{"formula": "InScN2", "sg": "Pmmn", "xc": "mBJ", "remark": "doubtful", "mean electron effective mass [m_e]": 1.17}
{"formula": "InIrZrMg", "sg": "F-43m", "xc": "MS2", "formation energy [eV/atom]": -0.5}